First-principles data

Crystal & Symmetry & Functional & Remark & Result \\
\hline
Sc2Cu2Al & P4/mbm & r²SCAN & - & Sc-3d N(EF) per eV per Sc atom 1.07; Cu-3d N(EF) per eV per Cu atom 0.095; Al-3p N(EF) per eV per Al atom 0.44 \\
Ga1 Mn1 Mo2 N1 & P4/mmm, no. 123 & r²SCAN & - & density of states at the Fermi level 0.52 per eV per atom \\
Bi1 Mn4 Sb3 & Pmm2, no. 25 & r²SCAN & metallic, and in good metals electrons carry most of the heat & K/G 1.64; longitudinal speed of sound 3.57 km s⁻¹; S-wave velocity VS 2.07 km s⁻¹; average speed of sound 2.30 km s⁻¹; Debye temperature (ΘD) 243 K; minimum lattice thermal conductivity 0.54 W/mK \\
P4 Sc2 Ti1 Zr1 & P2/m, no. 10 & r²SCAN & - & Im ε_inter at ħω = 3 eV 12; Im ε_inter at ħω = 5 eV 9.7 \\